| Compound | Symmetry | Functional | Result |
|---|---|---|---|
| ordered Ga0.5Al0.5Sb | No. 115 | r²SCAN+rVV10 and r²SCAN | frequency of the most intense Raman mode 211 cm⁻¹; strongest Raman peak area as % of total spectral area 41; Raman efficiency dS/dΩ of the most intense line 4700 ×10⁻⁹ per cm per sr; total Raman scattering efficiency 11000 ×10⁻⁹ per cm per sr; average electronic permittivity εel 12.37 |
| ordered In0.5Al0.5Sb | No. 115 | r²SCAN+rVV10 and r²SCAN | frequency of the most intense Raman mode 52 cm⁻¹; strongest Raman peak area as % of total spectral area 32; Raman efficiency dS/dΩ of the most intense line 4000 ×10⁻⁹ per cm per sr; total Raman scattering efficiency 12000 ×10⁻⁹ per cm per sr; average electronic permittivity εel 11.98 |
| Sc6Ba5O14 | No. 36 | r²SCAN | frequency of the most intense Raman mode 608 cm⁻¹; strongest Raman peak area as % of total spectral area 9; Raman efficiency dS/dΩ of the most intense line 42 ×10⁻⁹ per cm per sr; total Raman scattering efficiency 450 ×10⁻⁹ per cm per sr; average electronic permittivity εel 3.43 |
| YCd4O10B3 | No. 8 | r²SCAN | frequency of the most intense Raman mode 208 cm⁻¹; strongest Raman peak area as % of total spectral area 8; Raman efficiency dS/dΩ of the most intense line 12 ×10⁻⁹ per cm per sr; total Raman scattering efficiency 150 ×10⁻⁹ per cm per sr; average electronic permittivity εel 3.57 |
| ferroelectric RbH2PO4 | Fdd2 | r²SCAN | frequency of the most intense Raman mode 2469 cm⁻¹; strongest Raman peak area as % of total spectral area 24; Raman efficiency dS/dΩ of the most intense line 42 ×10⁻⁹ per cm per sr; total Raman scattering efficiency 180 ×10⁻⁹ per cm per sr; average electronic permittivity εel 2.24 |
| V4Ba3O13 | No. 15 | r²SCAN | frequency of the most intense Raman mode 968 cm⁻¹; strongest Raman peak area as % of total spectral area 22; Raman efficiency dS/dΩ of the most intense line 190 ×10⁻⁹ per cm per sr; total Raman scattering efficiency 860 ×10⁻⁹ per cm per sr; average electronic permittivity εel 3.32 |
| CaH4C4O6 | No. 20 | r²SCAN | frequency of the most intense Raman mode 3253 cm⁻¹; strongest Raman peak area as % of total spectral area 19; Raman efficiency dS/dΩ of the most intense line 76 ×10⁻⁹ per cm per sr; total Raman scattering efficiency 400 ×10⁻⁹ per cm per sr; average electronic permittivity εel 2.71 |
| NaMgH3 | Pnma | r²SCAN | frequency of the most intense Raman mode 554 cm⁻¹; strongest Raman peak area as % of total spectral area 29; Raman efficiency dS/dΩ of the most intense line 37 ×10⁻⁹ per cm per sr; total Raman scattering efficiency 130 ×10⁻⁹ per cm per sr; average electronic permittivity εel 3.33 |
| ordered AlSb0.5As0.5 | No. 122 | r²SCAN+rVV10 and r²SCAN | frequency of the most intense Raman mode 318 cm⁻¹; strongest Raman peak area as % of total spectral area 40; Raman efficiency dS/dΩ of the most intense line 1000 ×10⁻⁹ per cm per sr; total Raman scattering efficiency 2600 ×10⁻⁹ per cm per sr; average electronic permittivity εel 9.37 |
| Bi2Ni4Ti3Sb2 | No. 121 | r²SCAN | frequency of the most intense Raman mode 250 cm⁻¹; strongest Raman peak area as % of total spectral area 26; Raman efficiency dS/dΩ of the most intense line 2700 ×10⁻⁹ per cm per sr; total Raman scattering efficiency 10000 ×10⁻⁹ per cm per sr; average electronic permittivity εel 21.51 |
| ordered In0.25Al0.75N | No. 8 | r²SCAN | frequency of the most intense Raman mode 722 cm⁻¹; strongest Raman peak area as % of total spectral area 26; Raman efficiency dS/dΩ of the most intense line 120 ×10⁻⁹ per cm per sr; total Raman scattering efficiency 480 ×10⁻⁹ per cm per sr; average electronic permittivity εel 4.81 |
| Co3GdB2 | No. 191 | r²SCAN | frequency of the most intense Raman mode 556 cm⁻¹ |